1. triclinic MnP2O7 (P-1), calculated at 300 K: r2SCAN+U lattice thermal conductivity within one 100 nm grain (a) 7.8 W/(m K), lattice thermal conductivity within one 100 nm grain (b) 5.5 W/(m K), lattice thermal conductivity within one 100 nm grain (c) 4.3 W/(m K)
2. monoclinic ordered Mg0.5Cd0.5Te (Cm): r2SCAN and r2SCAN+rVV10 (remark: signs depend on the cell's orientation) ions' part of the Pockels coefficient (r11) 0.61 pm/V, ions' part of the Pockels coefficient (r42) -0.53 pm/V, ions' part of the Pockels coefficient (r23) -0.50 pm/V, ions' part of the Pockels coefficient (r31) -0.30 pm/V, ions' part of the Pockels coefficient (r53) -0.21 pm/V, ions' part of the Pockels coefficient (r21) -0.23 pm/V
3. orthorhombic PbCaBa (Pnma): r2SCAN + spin-orbit coupling (remark: The undoped crystal's own electrons and holes change the coefficient by 10 μV/K or more up to 10¹⁹ per cm³ at 600 K and up to 10²⁰ at 900 K, and the second set's often at heavier doping and lower temperature too. Those values, of which some even have their sign reversed, hang on the gap, and on giving electrons and holes the same relaxation time. r2SCAN usually makes a gap too narrow. HSE06 gives these bands a gap of 0.38 eV) undoped Seebeck coefficient (c, 300 K) -577 μV/K, undoped Seebeck coefficient (c, 600 K) -336 μV/K, undoped Seebeck coefficient (c, 900 K) -259 μV/K
4. monoclinic MgCu2SiTe3S (Cm), n-type carriers: r2SCAN + spin-orbit coupling Seebeck coefficient at 600 K (doping 1e+18 per cm³) -528 μV/K, Seebeck coefficient at 600 K (doping 1e+19 per cm³) -334 μV/K, Seebeck coefficient at 600 K (doping 1e+20 per cm³) -169 μV/K, Seebeck coefficient at 600 K (doping 1e+21 per cm³) -90 μV/K
5. trigonal PtCaTeO6 (P312): r²SCAN mean phonon frequency (Ca) 206 cm-1, mean phonon frequency (Pt) 203 cm-1, mean phonon frequency (Te) 255 cm-1, mean phonon frequency (O) 480 cm-1
6. Cd2TeS (I-42d): r2SCAN+rVV10 and r2SCAN (remark: signs depend on the cell's orientation) piezoelectric strain coefficient (d14) -9.2 pC/N, piezoelectric strain coefficient (d36) -7.8 pC/N
7. cubic Mg2C (Fm-3m): r2SCAN + spin-orbit coupling (remark: The undoped crystal's own electrons and holes change the coefficient by 10 μV/K or more up to 10¹⁸ per cm³ at 900 K, and the second set's often at heavier doping and lower temperature too. Those values hang on the gap, and on giving electrons and holes the same relaxation time. r2SCAN usually makes a gap too narrow. HSE06 gives these bands a gap of 1.39 eV) undoped carriers of each sign (600 K) 3.7e+15 per cm³, undoped carriers of each sign (900 K) 2.4e+17 per cm³
8. CsPrHgSe3 (Cmcm), at 300 K: r2SCAN+rVV10 lattice thermal conductivity (a) 1.3 W/(m K), lattice thermal conductivity (b) 0.41 W/(m K), lattice thermal conductivity (c) 0.91 W/(m K)
9. YMgTl (P-62m): r2SCAN + spin-orbit coupling (remark: The undoped crystal's own electrons and holes change the coefficient by 10 μV/K or more up to 10²⁰ per cm³ at 300 K, up to 10²⁰ at 600 K and up to 10²¹ at 900 K, and the second set's often at heavier doping and lower temperature too. Those values, of which some even have their sign reversed, hang on the overlap, and on giving electrons and holes the same relaxation time. r2SCAN can close a real gap. HSE06 gives these bands no gap) undoped conductivity over relaxation time (300 K) 28 ×10¹⁸ per Ω m s, undoped conductivity over relaxation time (600 K) 31 ×10¹⁸ per Ω m s, undoped conductivity over relaxation time (900 K) 36 ×10¹⁸ per Ω m s
10. orthorhombic ZrBa5N4F2 (Amm2): HSE06 + spin-orbit coupling undoped conductivity over relaxation time (a, 900 K) 7e-05 ×10¹⁸ per Ω m s, undoped conductivity over relaxation time (b, 900 K) 0.00012 ×10¹⁸ per Ω m s, undoped conductivity over relaxation time (c, 900 K) 6.5e-05 ×10¹⁸ per Ω m s
11. monoclinic Mg3CaSi4O12 (C2), free holes: r2SCAN + spin-orbit coupling highest power factor over relaxation time (300 K) 15 ×10¹⁰ W/(m K² s), highest power factor over relaxation time (600 K) 19 ×10¹⁰ W/(m K² s), highest power factor over relaxation time (900 K) 19 ×10¹⁰ W/(m K² s)
12. trigonal Er2O2S (P-3m1): r²SCAN vibrational free energy (50 K) 52 meV/atom, vibrational free energy (100 K) 50 meV/atom, vibrational free energy (200 K) 38 meV/atom, vibrational free energy (298 K) 17 meV/atom, vibrational free energy (600 K) -85 meV/atom, vibrational free energy (1000 K) -278 meV/atom
13. monoclinic BeCdTe2 (Cm): r2SCAN+rVV10 and r2SCAN strongest infrared line 380 cm-1, strongest infrared line's intensity 287 km/mol, total infrared intensity 1153 km/mol, highest polar longitudinal frequency 461 cm-1
14. monoclinic Ba2Si3O8 (P21/c), calculated at 600 K: r²SCAN lattice thermal conductivity 1.2 W/(m K), isotopically pure lattice thermal conductivity 1.2 W/(m K), lattice thermal conductivity in 100 nm grains 1.1 W/(m K), lattice thermal diffusivity 0.50 mm²/s, isochoric heat capacity 2.30 MJ/(m³ K), heat capacity weighted anharmonic linewidth percent of frequency 6.3
15. triclinic Ag2Co3P4O14 (P-1): r2SCAN+U and HSE06 static dielectric constant 8.5
16. rhombohedral Al3CoO6 (R3): r2SCAN+U rms displacement along one axis at 298 K (Co) 0.044 Å, rms displacement along one axis at 298 K (Al) 0.053 Å, rms displacement along one axis at 298 K (O) 0.057 Å